DFT results

[r2SCAN meta-GGA] PdNiGa (P4/nmm), Zn atom occupying a Pd lattice site, 1/8 substitution (remark: doubtful): substitutional energy = 0.69 eV
[vdW-DF] D019 WIr3 (P63/mmc), As atom occupying a W lattice site, 1/6 substitution: density of states within about 0.4 eV of the Fermi energy = 0.580 states/eV per atom
[r2SCAN meta-GGA] delta-Pd2Al3 (P-3m1), Mg atom occupying an Al lattice site (6-fold site), 1/27 substitution: density of states within about 0.4 eV of the Fermi energy = 0.228 states/eV per atom
[SevenNet-l3i5 (machine-learned potential)] CsSrF3 (P4/mbm), neutral vacant F site (2-fold site), 30-atom simulation cell, with respect to the elemental phases: E_f = 4.79 eV
[optB88-vdW] InGaAlAs3 (C2), Sb atom occupying an As lattice site (next to 1 Al, 1 Ga and 2 In), 1/18 substitution (remark: doubtful: it includes the strain energy of another functional's geometry): substitutional energy = 0.61 eV
[GGA-PBEsol] HfPd2Cu (Pmmn), (100) surface, 9.1 Å film: surface energy σ = 1.83 J/m^2
[MACE-MPA-0 (machine-learned potential)] ordered Mg0.4Cd0.6Se0.2Te0.8 (R3m) (remark: without LO-TO splitting): highest Γ-point phonon frequency = 274 cm^-1
[r2SCAN meta-GGA] Al2InGa3As2Sb4 (C2): formation enthalpy = 0.06 eV atom⁻¹
[MACE-MPA-0 (machine-learned potential)] PtPdNi2 (R-3m): softest optical mode frequency at q = 0 (negative if unstable) = 33.71 cm^-1
[HSE06 hybrid DFT] SrMg2AuGa (I4mm), (100) surface, 4.4 Å film: calculated energy band gap = 0.00 eV
[HSE06 hybrid DFT] ordered ZnS0.75Te0.25 (Cm): calculated largest spacing between adjacent energy levels near the Fermi level = 1.853 eV, calculated energy gap between occupied and unoccupied states = 1.853 eV
[GGA-PBEsol] IrCo2NiGa4 (R-3m), (11-20) facet, film thickness 4.1 Å (remark: doubtful): spin polarisation near the Fermi level = -39.82 %
[HSE06 hybrid DFT] Hg3Zn3Se4Te2 (Cm): average nearest-neighbor distance around Se (CN = 4) = 2.615 Å
[r2SCAN meta-GGA] Ba3Li2ZnCd3Ga6 (C2): crystallographic density Dx = 5.702 g cm⁻³, average nearest-neighbor distance = 2.859 Å, lattice parameter along the a axis = 6.479 Å, cell length b = 11.43 Å, c = 10.24 Å, β (conventional cell) = 106.7 degrees
[HSE06 hybrid DFT] SnGeS3 (P21/c), Bi substituting for S (site 2 of 3), 1 in 24: calculated energy gap between occupied and unoccupied states = 0.969 eV, total spin moment ms of the cell = 1 μB, largest local magnetic moment (spin contribution) = 0.232 μB
[PET-MAD-S 1.6 (machine-learned potential)] Sc2S3 (Fddd), (001) surface, 21.8 Å film: surface energy σ = 0.62 J/m^2
[PBEsol+U] ReCr2O6 (P42/mnm), (100) facet, film thickness 9.0 Å (remark: doubtful: it includes the strain energy of another functional's geometry): surface energy σ = 1.73 J/m^2
[rVV10] ScGeSb3Te7 (P3m1), Zn atom occupying a Sb lattice site (site 3 of 3), 1/9 substitution (remark: doubtful: the moment doesn't fit the electron count, so bands are partly filled on this k-mesh): total spin moment ms of the cell = 0.664 μB, largest local magnetic moment (spin contribution) = 0.103 μB
[GGA-PBEsol] Co2Cu2Al (R-3m), Ga substituting for Al, 1 in 7: spin polarisation near the Fermi level = -33.39 %, largest local magnetic moment (spin contribution) = 0.992 μB
[vdW-DF2] YHfIr2 (P4/mmm): density of states within about 0.2 eV of the Fermi energy = 0.790 states/eV per atom, mean carrier speed at the Fermi energy = 3.438 10⁵ m/s
[HSE06 hybrid DFT] GdScSi (I4/mmm): density of states within about 0.2 eV of the Fermi energy = 0.289 states/eV per atom, spin polarisation near the Fermi level = 54.48 %, largest local magnetic moment (spin contribution) = 7.400 μB
[r2SCAN+SOC] Y4AsSe3 (Cmmm), neutral Se self-interstitial, 32-atom host supercell: density of states within about 0.4 eV of the Fermi energy = 0.359 states/eV per atom
[r2SCAN meta-GGA] CsRb2IrO4 (I-4m2), S atom occupying an O lattice site, 1/16 substitution: substitutional energy = 1.90 eV
[r2SCAN meta-GGA] TaNb4V2N7 (P-6m2), C atom occupying a N lattice site (site 2 of 4), dopant: C, 3.57% (remark: doubtful: the moment doesn't fit the electron count, so bands are partly filled on this k-mesh): calculated energy gap between occupied and unoccupied states = 0.000 eV